We ran CCSD(T)//ωB97X-D3(BJ) on dissociative electron attachment to gas-phase IrI$_{2}$ yielding IrI⁻ + I (remark: not checked against measurements; includes a large, rough spin-orbit shift; a ground state's spin is unsure) and found that its 0 K thermochemical threshold energy is 0.74 eV.
We ran r²SCAN+rVV10 on a tungsten adatom on ruthenium (0001) and found that its shortest distance to an Ru atom at the most stable adsorption site is 2.33 angstrom, its elevation above the unadsorbed surface's outermost atom at the energetically lowest site is 1.72 angstrom, its Bader charge in the most favourable adsorption site is 0.51 e, its unsigned Hirshfeld spin moment of the adatom in its ground-state adsorption site is 0.00 μ_B and its energy in the hcp hollow less that in the fcc hollow is -0.500 eV.
When an In atom (bonded to 4 O; 3.13 Å from the defect) at an O vacancy (charge +2; the missing O was bonded to 2 In and 1 Zn; nearest metals In at 2.2 Å, Zn at 2.4 Å, In at 2.4 Å, In at 3.1 Å and Zn at 3.2 Å) in amorphous In-Ga-Zn oxide (In:Ga:Zn = 2:1:1) is calculated with r2SCAN (remark: such values missed their lab check, which had only other elements; a learned potential made the glass), the ¹¹⁵In quadrupolar coupling constant C_Q is -195 MHz and the quadrupolar asymmetry parameter η$_{Q}$ is 0.72.
We ran transition-state theory on r²SCAN+rVV10 on the reaction Si2H6(g) → Si2H5* + H* (dissociative adsorption; Si2H5 goes to the Ge atom and H to the Si atom) at the two atoms of one dimer (bare Si and bare Ge) on clean Si(001)-2×1 (2.36 nm² cell) (remark: this method missed its lab check on barriers) and found that its log10 of the surface reaction rate constant in s⁻¹, starting from the adsorbed state, at 800 °C is 10.4 and its log10 of the surface reaction rate constant in s⁻¹, starting from the adsorbed state, at 1000 °C is 10.6.
We ran r²SCAN-D4/SMD//B3LYP-D4 on the aqueous cleavage of the Si-N bond of Si(NH2)3-NHSiH3 (a cluster model of silicon nitride) by H2O2 (keeping its O-O bond) (associative pathway, 3 additional explicit waters, etchant concentration 1 mol/L) (remark: this method missed its lab check; the change with temperature is unreliable; ωB97M-V's Si-N barriers are far below those from measured etch rates) and found that its lg(k/s⁻¹) per bond from Eyring theory at 80 °C and c(etchant) = 1 mol/L is 4.8.
We ran transition-state theory on r²SCAN+rVV10 on the reaction O-[C3H9Si]* + HfCp2Cl2 → O-Hf(C5H5)2Cl* + [C3H9Si]Cl (HfCp2Cl2 = dichlorobis(cyclopentadienyl)hafnium) at a full inhibitor layer of (dimethylamino)trimethylsilane (bound by SiMe3(NMe2) + H* → SiC3H9* + C2H7N; 2.5 per nm²) on amorphous HfO2 with 6.7 OH per nm² (1.19 nm² cell, gas at 10 Pa) (remark: not checked against measurements; a higher saddle may lie on the way; an unconfirmed saddle; one patch of a glass that a learned potential made; with estimated vibrations) and found that its log10 of net reaction events per site per second at 150 °C, disregarding competing reactions is -32.5, its log10 of net reaction events per site per second at 250 °C, disregarding competing reactions is -26.4 and its log10 of net reaction events per site per second at 350 °C, disregarding competing reactions is -22.2.
We ran HSE06-D3//r²SCAN+rVV10 on HF/α-quartz SiO$_{2}$(0001) (9.7 F nm⁻²) (non-dissociative adsorption, θ = 0.70 nm⁻²) (remark: not checked against measurements) and found that its adsorption energy (negative if bound) is -0.23 eV.
We ran a collision-limit estimate on ωB97M(2)//PBE0-D3(BJ) on the gas-phase reaction Co(SiCl3)(CO)4 → Co(CO)4 + SiCl3 (remark: not checked against measurements; far from the other functionals) and found that its log10(k∞,max/s⁻¹) at 200 °C is -17.3, its log10(k∞,max/s⁻¹) at 300 °C is -10.7 and its log10(k∞,max/s⁻¹) at 400 °C is -6.0.